Simulation summary

| Crystal | Symmetry | Case | Method | Remark | Surface energy per unit area [J m-2] | observed |
|---|---|---|---|---|---|---|
| In2GaP2As | Imm2, no. 44 | (010) slab, 12.3 Å film | MACE-MPA-0+D3(BJ) (machine-learned potential) | - | 0.9 | - |
| B1 aluminium nitride | - | (001) slab, 6.1 Å film | PBEsol | - | 1.6 | - |
| MgO (magnesium monoxide) | - | (110) slab, 19.3 Å film | PBE | - | 2.1 | MgO (Fm-3m): mean surface energy 1.2 J/m² (approximate experimental value) |
| CoPdGe2 | P21, no. 4 | (001) slab, 9.7 Å film | MACE-MPA-0 (machine-learned potential) | - | 0.9 | - |
| Si2CGe | P3m1 | (11-20) surface, 3.5 Å film | PBE+D3(BJ) | doubtful: it includes the strain energy of another functional's geometry | 0.6 | - |
| HfZrO4 | I41/a | (110) surface, 5.3 Å film | LDA | - | 2.0 | - |
| AgCrTe2 | P-3m1 | (11-20) surface, 4.2 Å film | AM05 | doubtful: it includes the strain energy of another functional's geometry | 0.3 | - |
| FeCo2Ni | P4/mmm, no. 123 | (110) slab, 6.9 Å film | LDA | doubtful: it includes the strain energy of another functional's geometry | 3.3 | - |
| BaSrF4 | P4/nmm, no. 129 | (100) slab, 8.4 Å film | PET-MAD-S 1.6 (machine-learned potential) | - | 0.6 | - |
| YInN2 | P4/nmm, no. 129 | (100) slab, 6.9 Å film | SevenNet-0 (machine-learned potential) | - | 1.4 | - |
| α-cristobalite silicon(IV) oxide | P41212, no. 92 | (101) slab, 8.0 Å film | MACE-MPA-0 (machine-learned potential) | - | 1.1 | SiO2 (phase not stated): mean surface energy 0.287 J/m² (surface free energy in vacuo) |
| PtTe | R-3m, no. 166 | (10-11) slab, 10.1 Å film | PET-MAD-S 1.6 (machine-learned potential) | - | 0.8 | - |